DFT results

## 4H-SiC (P63mc), Sc on Si's site next to vanadium (V, which isn't a vacancy) on Si's site, 4H polytype, charge -1, spin 1/2, on the quasi-cubic site of Si and the quasi-cubic site of Si, about C1 symmetry
DD-PBE0 on HSE06 geometries results
total spin population on the C atoms: -0.05 electrons
total spin population on the Sc atoms: -0.01 electrons
total spin population on the Si atoms: 0.07 electrons
total spin population on the V atoms: 0.98 electrons